Calculated properties

crystal	symmetry	case	functional	remark	substitution energy [eV]
Ni₂AgTe₃	P3̄m1, no. 164	I atom occupying a Te lattice site (ITe), substituted fraction x = 1/18	HSE06	doubtful: it includes the strain energy of another functional's geometry	0.19
ZrTiIr	C2/m, no. 12	Y atom occupying a Zr lattice site (YZr), substituted fraction x = 1/12	r²SCAN	-	0.48
monoclinic LaTaO4	P21/c	Ba substituting for La, 1 in 4	r2SCAN+rVV10	-	4.41
HfZrTa2Se8	Cm	Sb substituting for Se (site 6 of 8), 1 in 16	PET-MAD-S 1.6 (machine-learned potential)	doubtful: it includes the strain energy of another functional's geometry	1.89
Hf₃GeCN	P3̄m1, no. 164	Al atom occupying a Ge lattice site (AlGe), substituted fraction x = 1/6	PBEsol	-	0.36
Cs₂ZrBr₅I	I4mm, no. 107	K atom occupying a Cs lattice site (KCs), substituted fraction x = 1/8	r2SCAN+D3(BJ)-ATM	-	0.51
chalcopyrite AgInTe₂	-	Lu atom occupying an Ag lattice site (LuAg), substituted fraction x = 1/8	r²SCAN	-	-0.46
Sc₄SiTe₃	I4/mmm, no. 139	Sb atom occupying a Si lattice site (SbSi), substituted fraction x = 1/4	BEEF-vdW	doubtful: it includes the strain energy of another functional's geometry	-0.71
ZrRu₃C	Pm3̄m, no. 221	Ta atom occupying a Zr lattice site (TaZr), substituted fraction x = 1/8	HSE06	-	1.11
Co₄PtNiAl₂	C2/m, no. 12	Ge atom occupying an Al lattice site (GeAl), substituted fraction x = 1/8	PBEsol	-	0.64
Rb2Ag2ZrSe2Te2	C2	Cs substituting for Rb, 1 in 8	r2SCAN+D3(BJ)	doubtful: it includes the strain energy of another functional's geometry	-0.12
MgCu₈In₃	P3m1, no. 156	Si atom occupying an In lattice site (SiIn) (next to 12 Cu, 3 In and 1 Mg), substituted fraction x = 1/9	HSE06	-	0.94
Mo₅B₂P	Fmmm, no. 69	Se atom occupying a P lattice site (SeP), substituted fraction x = 1/4	PBEsol	-	2.23
Hf₂SnGeO₈	Cmm2, no. 35	Pb atom occupying a Sn lattice site (PbSn), substituted fraction x = 1/4	GAM	-	2.75
Sn₂Ge₄Te₇	R3̄m, no. 166	In atom occupying a Ge lattice site (InGe) (site 2 of 2), substituted fraction x = 1/16	r2SCAN+rVV10	-	-0.77
Al8PAs6Sb	Pmm2	Sn substituting for Sb, 1 in 4	PET-OMat-S (machine-learned potential)	-	1.35
PtNi₃Ge₂	P4mm, no. 99	Ga atom occupying a Ge lattice site (GaGe) (next to 5 Ni and 4 Pt), substituted fraction x = 1/8	HSE06	doubtful: it includes the strain energy of another functional's geometry	-0.37
Hg2GeSe4	I-4	Ga substituting for Hg (site 2 of 2), 1 in 10	PET-OMAD-S+D3(BJ) (machine-learned potential)	-	-0.75
pyrochlore Y₂V₂O₇	-	Ru atom occupying a vanadium lattice site (Ru(V)), substituted fraction x = 1/8	PBEsol	doubtful: the cell isn't fully relaxed	4.18
ZnIn₂S₂Se₂	P1, no. 1	P atom occupying a Se lattice site (PSe) (site 2 of 2), substituted fraction x = 1/10	LDA	doubtful: it includes the strain energy of another functional's geometry	1.95
Zr₃Au₃Cu₂	P6̄2m, no. 189	Nb atom occupying a Zr lattice site (NbZr), substituted fraction x = 1/9	SG4	doubtful: it includes the strain energy of another functional's geometry	1.07
Ti₂Ru₃Sb₂	R3m, no. 160	Bi atom occupying a Sb lattice site (BiSb) (11-fold site), substituted fraction x = 1/14	r²SCAN	-	1.14
La4Ti3O12	R-3	In substituting for Ti (site 2 of 2), 1 in 6	PBEsol	-	7.29
Mg₂Pd₃Sn₂	R3m, no. 160	Ag atom occupying a Pd lattice site (AgPd) (site 2 of 3), substituted fraction x = 1/12	HSE06	doubtful: it includes the strain energy of another functional's geometry	1.66